Simulation summary

[RPBE] B diffusion along the Σ17 (530)[001] symmetric tilt grain boundary in bcc Mo (remark: the same calculation in r2SCAN missed its lab check): segregation energy from its most stable site in bulk Mo (negative if bound) = -2.95 eV